Task: estimate the LAK on r2SCAN geometries result for an O atom (bonded to 2 Ga and 2 Zn; to 2 Ga and 1 Zn without the defect; 3.00 Å from the defect) at an O vacancy (charge +2; the missing O was bonded to 2 Ga and 1 Zn; nearest metals Ga at 2.0 Å, Ga at 2.1 Å, Zn at 2.1 Å, Ga at 2.2 Å and Ga at 3.2 Å) in amorphous GaZnO_x (Ga/Zn = 1/1) (remark: such values missed their lab check; a learned potential made the glass; includes a lasting rearrangement of the glass).
Answer: C_Q(¹⁷O) 3.30 MHz

Task: estimate the DD-PBE0 on HSE06 geometries result for Al on Hf's site next to Al on Hf's site in HfO2 [Pca21] (charge -1, spin 1/2, about C1 symmetry, nucleus: Al with 5 O at 1.87 to 2.18 Å, part of the defect, 2.73 Å from the atom with the most spin) (remark: this charge is never the stable one; the electron may be partly the host's own).
Answer: ²⁷Al quadrupolar coupling constant 6.49 MHz and net spin within the atom's Voronoi cell -0.001 electrons

Q: What does B2GP-PLYP-D3(BJ)//ωB97X-D3(BJ) give for the gas-phase dissociation WO2(OtBu)2 → WO(OtBu)2 + O (remark: not checked against measurements)?
A: The bond dissociation energy at 0 K is 7.11 eV.

Q: What does PBEsol on HSE06 geometries give for the hafnium–nitrogen complex (Hf_Al–N_O) in α-aluminum(III) oxide [R-3c] (charge +1, spin 1/2, about C1 symmetry, nucleus: Al with 5 O at 1.86 to 2.00 Å and 1 N at 1.91 Å, 1.91 Å from the atom with the most spin) (remark: the isotropic part lacks core polarization)?
A: The isotropic hyperfine parameter a for ²⁷Al is -18.1 MHz and the ²⁷Al anisotropic hyperfine constant b (A∥ = a + 2b) is 1.08 MHz.